DFT results

According to transition-state theory on ωB97M-V//r²SCAN+rVV10, the reaction O-H* + HfCpCl3 → O-HfCl3* + CpH (HfCpCl3 = trichloro(cyclopentadienyl)hafnium) at a full inhibitor layer of bis(dimethylamino)dimethylsilane (bound by SiMe2(NMe2)2 + H* → SiC4H12N* + C2H7N; 1.7 per nm²) on amorphous HfO2 with 6.7 OH per nm² (1.19 nm² cell, gas at 10 Pa) (remark: not checked against measurements; one patch of a glass that a learned potential made; with estimated vibrations) has a log10 of the site-normalized net reaction rate in s⁻¹ at 150 °C, with competing channels neglected of -9.3, a log10 of the site-normalized net reaction rate in s⁻¹ at 250 °C, with competing channels neglected of -7.9 and a log10 of the site-normalized net reaction rate in s⁻¹ at 350 °C, with competing channels neglected of -6.9.

At the ωB97X-D3(BJ) level, gaseous SbH2(NEtMe)⁻ (doublet, anion of: (ethylmethylamido)dihydridoantimony) (remark: the ion is at best metastable) shows a shortest Sb–H bond length (central atom to ligand) of 1.718 angstrom, a largest Sb–H separation between centre and ligand of 1.819 angstrom, a Sb-N internuclear distance of 2.301 angstrom, a θ(H–Sb–H) of 85 degrees, a minimum H-Sb-N angle of 81 degrees and a largest angle subtended at Sb by H and N of 141 degrees.

According to rev-vdW-DF2, the reaction cyclo[CH(SiH)CHCHCHCH]* → (Cp)* + SiH* on Sc/Si-terminated ScSi(010) (axes c < a < b) (remark: not checked against measurements; the program warned about an electronic state) has a reaction energy for separately adsorbed reactants and products of -1.33 eV.

At the GGA-PBEsol level, HfO₂:Al (Pca2₁, 12.5% cation-site substitution, 3.12% of O sites vacant for charge balance) (σ = 0, single SQS configuration, Hf₂₈Al₄O₆₂) (remark: not checked against measurements; a more distorted form of the stress-free polar phase is lower; uncertain, as one strain is very soft) shows a polycrystalline bulk modulus in the Hill approximation of 161 GPa and a Hill average of the shear modulus, μH of 81 GPa.